Calculated properties

With TASK on r2SCAN geometries, we obtain for GaAs (F-43m) with Ge on 6.25% of the Ga sites (1.4×10²¹ cm⁻³) (periodic array of neutral dopants, at the undoped r2SCAN lattice, no spin-orbit coupling) (remark: not checked against measurements; the sampled k-points may miss some valleys) a Fermi energy above the conduction band edge for jellium doping of the pure host to the same electron density of 0.802 eV.
With HSE06 on r2SCAN geometries, we obtain for Sb-doped InGaZnO$_4$ (R3m, 25% of Zn sites substituted, 3.1×10²¹ cm⁻³) (periodically doped crystal, Ga and Zn segregated by layer, neutral dopants in a C$_s$ configuration, cell held at the pristine r2SCAN size and shape, no spin-orbit interaction) (remark: not checked against measurements) an ε$_F$ − ε$_c$ for rigid undoped-host bands at matched electron concentration of 2.006 eV and a N(E$_F$) of the undoped host with rigid bands filled to the same electron concentration of 3.2e+21 per eV per cm³.
With HSE06 on r2SCAN geometries, we obtain for P42/mnm SnO$_2$ containing 8.6×10²⁰ Cl atoms/cm³ in place of 1.56% of the O atoms (non-SOC calculation, ordered array of charge-neutral dopants, local symmetry C$_{2v}$, undoped lattice constants from r2SCAN) (remark: not checked against measurements; another form is close in energy, and other methods may prefer it) a Fermi energy above the conduction band edge for jellium doping of the pure host to the same electron density of 1.159 eV.
Calculations on ZnO:Ga (P63mc, [Ga] = 2.6×10²¹ cm⁻³, 6.25% of Zn sites) (periodic neutral impurities, r2SCAN lattice of the undoped host, spin-orbit coupling neglected) with TASK on r2SCAN geometries (remark: not checked against measurements) yield an ε$_F$ − ε$_c$ for rigid undoped-host bands at matched electron concentration of 1.711 eV and a N(E$_F$) of the undoped host with rigid bands filled to the same electron concentration of 3.2e+21 per eV per cm³.
Calculations on ZnO (space group P63mc) with 2.08% Ge occupancy of the Zn sites (8.8×10²⁰ Ge atoms per cm³) (periodic neutral impurities, r2SCAN lattice of the undoped host, spin-orbit coupling neglected) with TASK on r2SCAN geometries (remark: not checked against measurements; the Fermi level is uncertain) yield an electron Fermi energy referenced to the conduction band edge of 1.412 eV.
With HSE06 on r2SCAN geometries, we obtain for Nb-doped In$_2$O$_3$ (Ia-3, 6.25% of In sites substituted, 1.9×10²¹ cm⁻³) (r2SCAN cell dimensions of the dopant-free crystal, periodic neutral dopants on 6-coordinate sites with O ligands, local point group 2, spin-orbit effects excluded) (remark: not checked against measurements; another form is close in energy, and other methods may prefer it) an ε$_F$ − ε$_c$ for rigid undoped-host bands at matched electron concentration of 1.708 eV and a N(E$_F$) of the undoped host with rigid bands filled to the same electron concentration of 2.3e+21 per eV per cm³.
With HSE06 on r2SCAN geometries, we obtain for ZnO (P63mc) with Y on 2.78% of the Zn sites (1.2×10²¹ cm⁻³) (periodic array of neutral dopants, at the undoped r2SCAN lattice, no spin-orbit coupling) (remark: not checked against measurements) an electron Fermi energy referenced to the conduction band edge of 1.192 eV.
With TASK on r2SCAN geometries, we obtain for Hf-doped InGaZnO$_4$ (R3m, 11.1% of Zn sites substituted, 1.4×10²¹ cm⁻³) (Ga/Zn layer-ordered crystal, periodic neutral dopants, pristine r2SCAN cell, no SOC) (remark: not checked against measurements) a Fermi energy above the conduction band edge for jellium doping of the pure host to the same electron density of 1.814 eV.
Calculations on SiGe (F-43m) with Bi on 3.7% of the Ge sites (8.7×10²⁰ cm⁻³) (ordered alloy, periodic array of neutral dopants, at the undoped r2SCAN lattice, no spin-orbit coupling) with HSE06 on r2SCAN geometries (remark: not checked against measurements) yield a Fermi energy above the conduction band edge for jellium doping of the pure host to the same electron density of 0.269 eV.
With HSE06 on r2SCAN geometries, we obtain for GaN (space group P63mc) with 2.08% Si occupancy of the Ga sites (9.2×10²⁰ Si atoms per cm³) (periodic neutral impurities, r2SCAN lattice of the undoped host, spin-orbit coupling neglected) (remark: not checked against measurements) an electron Fermi energy referenced to the conduction band edge of 1.174 eV.
With DFT-r2SCAN, we obtain for Sn-doped In$_2$O$_3$ (Ia-3, 6.25% of In sites substituted, 1.9×10²¹ cm⁻³) (r2SCAN cell dimensions of the dopant-free crystal, periodic neutral dopants on 6-coordinate sites with O ligands, local point group -3, spin-orbit effects excluded) (remark: not checked against measurements; another form is close in energy, and other methods may prefer it) an ε$_F$ − ε$_c$ for rigid undoped-host bands at matched electron concentration of 1.691 eV and a N(E$_F$) of the undoped host with rigid bands filled to the same electron concentration of 2.4e+21 per eV per cm³.
Calculations on InAs (F-43m) with S on 3.7% of the As sites (6.6×10²⁰ cm⁻³) (periodic array of neutral dopants, at the undoped r2SCAN+rVV10 lattice, no spin-orbit coupling) with HSE06 on r2SCAN geometries (remark: not checked against measurements) yield an ε$_F$ − ε$_c$ for rigid undoped-host bands at matched electron concentration of 1.391 eV and a N(E$_F$) of the undoped host with rigid bands filled to the same electron concentration of 3.3e+21 per eV per cm³.
With LAK on r2SCAN geometries, we obtain for ZnO (space group P63mc) with 2.08% Hf occupancy of the Zn sites (8.8×10²⁰ Hf atoms per cm³) (periodic neutral impurities, r2SCAN lattice of the undoped host, spin-orbit coupling neglected) (remark: not checked against measurements) an electron Fermi energy referenced to the conduction band edge of 1.415 eV.
Calculations on InGaZnO4 (R3m) with Ta on 25% of the Zn sites (3.1×10²¹ cm⁻³) (crystal with Ga and Zn in separate layers, periodic array of neutral dopants, at the undoped r2SCAN lattice, site symmetry m, no spin-orbit coupling) with HSE06 on r2SCAN geometries (remark: not checked against measurements; another form is close in energy, and other methods may prefer it) yield an ε$_F$ − ε$_c$ for rigid undoped-host bands at matched electron concentration of 2.748 eV and a N(E$_F$) of the undoped host with rigid bands filled to the same electron concentration of 5.3e+21 per eV per cm³.
With HSE06 on r2SCAN geometries, we obtain for ZnO (P63mc) with Zr on 2.78% of the Zn sites (1.2×10²¹ cm⁻³) (periodic array of neutral dopants, at the undoped r2SCAN lattice, no spin-orbit coupling) (remark: not checked against measurements) a Fermi energy above the conduction band edge for jellium doping of the pure host to the same electron density of 1.751 eV.
With DFT-r2SCAN, we obtain for ZnO:Ge (P63mc, [Ge] = 1.2×10²¹ cm⁻³, 2.78% of Zn sites) (periodic neutral impurities, r2SCAN lattice of the undoped host, spin-orbit coupling neglected) (remark: not checked against measurements; the Fermi level is uncertain) an electron Fermi energy referenced to the conduction band edge of 1.674 eV.
With TASK on r2SCAN geometries, we obtain for bulk SnO$_2$ (P42/mnm) in which F substitutes for 3.12 mol% of the O (dopant density 1.7×10²¹ cm⁻³) (periodic neutral impurities, r2SCAN lattice of the undoped host, spin-orbit coupling neglected) (remark: not checked against measurements) an electron Fermi energy referenced to the conduction band edge of 1.478 eV.
With DFT-r2SCAN, we obtain for 3C-SiC (F-43m) with P on 6.25% of the Si sites (3.0×10²¹ cm⁻³) (periodic array of neutral dopants, at the undoped r2SCAN lattice, no spin-orbit coupling) (remark: not checked against measurements) a Fermi energy above the conduction band edge for jellium doping of the pure host to the same electron density of 0.963 eV.
With DFT-r2SCAN, we obtain for P42/mnm SnO$_2$ containing 5.7×10²⁰ F atoms/cm³ in place of 1.04% of the O atoms (periodic neutral impurities, r2SCAN lattice of the undoped host, spin-orbit coupling neglected) (remark: not checked against measurements) a Fermi energy above the conduction band edge for jellium doping of the pure host to the same electron density of 0.900 eV.
Calculations on P-substituted 4H-SiC (P63mc, 2.78% of C atoms replaced, dopant density 1.3×10²¹ cm⁻³) (periodic neutral impurity centers of 3m symmetry, hexagonal site with a first shell of 4 Si, pristine r2SCAN lattice vectors, non-SOC calculation) with TASK on r2SCAN geometries (remark: not checked against measurements; another form is close in energy, and other methods may prefer it) yield an ε$_F$ − ε$_c$ for rigid undoped-host bands at matched electron concentration of 0.431 eV and a N(E$_F$) of the undoped host with rigid bands filled to the same electron concentration of 7.2e+21 per eV per cm³.
Calculations on Sb-substituted SiGe (F-43m, 3.12% Sb occupancy on the Si site, 7.3×10²⁰ cm⁻³) (ordered alloy phase, periodic dopants in the neutral charge state, undoped r2SCAN lattice vectors, spin-orbit effects omitted) with LAK on r2SCAN geometries (remark: not checked against measurements) yield an ε$_F$ − ε$_c$ for rigid undoped-host bands at matched electron concentration of 0.226 eV and a N(E$_F$) of the undoped host with rigid bands filled to the same electron concentration of 5.1e+21 per eV per cm³.
With DFT-r2SCAN, we obtain for ZnO (space group P63mc) with 1.39% Sb occupancy of the Zn sites (5.9×10²⁰ Sb atoms per cm³) (ordered neutral dopants, r2SCAN lattice parameters of the pristine host, site symmetry 3m, spin-orbit coupling neglected) (remark: not checked against measurements; another form is close in energy, and other methods may prefer it) an electron Fermi energy referenced to the conduction band edge of 0.633 eV.
With DFT-r2SCAN, we obtain for Sn-substituted GaAs (F-43m, Ga-site dopant fraction 6.25%, dopant concentration 1.4×10²¹ cm⁻³) (periodic neutral impurities, r2SCAN lattice of the undoped host, spin-orbit coupling neglected) (remark: not checked against measurements) an ε$_F$ − ε$_c$ for rigid undoped-host bands at matched electron concentration of 0.879 eV and a N(E$_F$) of the undoped host with rigid bands filled to the same electron concentration of 7.6e+21 per eV per cm³.
With TASK on r2SCAN geometries, we obtain for Se-substituted GaAs (F-43m, 3.12% Se occupancy on the As site, 6.9×10²⁰ cm⁻³) (periodic neutral impurities, r2SCAN lattice of the undoped host, spin-orbit coupling neglected) (remark: not checked against measurements; the sampled k-points may miss some valleys) an electron Fermi energy referenced to the conduction band edge of 0.669 eV.